DFT results

- Ca2IrO4 (Cmmm): DFT-HSE06 calculated direct gap Eg^dir 1.37 eV
- C15H15N3O5S (#2): r2SCAN+SOC r²SCAN energy gap with spin-orbit interaction 3.96 eV
- Ti6NiC4 (#63): DFT-r2SCAN imaginary part of the interband dielectric function at 0.5 eV 68, imaginary part of the interband dielectric function at 0.75 eV 44, imaginary part of the interband dielectric function at 1 eV 37, imaginary part of the interband dielectric function at 1.25 eV 30, imaginary part of the interband dielectric function at 1.5 eV 18, imaginary part of the interband dielectric function at 2 eV 15
- LaCeS2F2 (#99): r2SCAN shifted to the HSE06 gap ordinary refractive index at 589 nm 2.37, refractive index at 589 nm for light polarized along c 2.14
- VPd15Bi4 (#123): DFT-r2SCAN ΔHf -0.22 eV per atom
- Zr6CO (#163): DFT-r2SCAN volume 18.6 Å3/atom
- Ta3Sb2S6 (#193): DFT-r2SCAN ρλ product along the least favorable axis 54.4 ×10⁻¹⁶ Ω m²
- Sc4AuAsSe2 (#10): DFT-r2SCAN nearest-neighbour bond length d(Sc–As) 2.71 Å, nearest-neighbour bond length d(Sc–Au) 2.74 Å, nearest-neighbour bond length d(Sc–Se) 2.75 Å
- ScCoAl (#38): DFT-r2SCAN ΔHf -0.44 eV per atom
- Na2FeGeS4 (I-4): DFT-r2SCAN electron effective mass for density of states calculations 5.1 m_0, effective density of states for electrons at room temperature 2.9e+20 cm^-3, energy separation to the next conduction band of the same spin 0.10 eV, ΔE from CBM to opposite-spin CBM 0.92 eV, mh* 2.4 m_0, valence band DOS mass 3.9 m_0
- Tl2Zn2Si8O19 (#5): DFT-r2SCAN Si 3p orbital occupancy per atom 0.9, normalized first moment of the occupied Si 3p projected density of states about the VBM -5.33 eV, O 2p orbital occupancy per atom 5.2, normalized first moment of the occupied O 2p projected density of states about the VBM -3.36 eV
- Rb3Y2PaTe6 (C2/m): r2SCAN+rVV10 Te 5s orbital occupancy per atom 1.7, centre of gravity of the occupied Te 5s states with respect to the Fermi energy -11.78 eV, Te 5p orbital occupancy per atom 4.8, centre of gravity of the occupied Te 5p states with respect to the Fermi energy -3.43 eV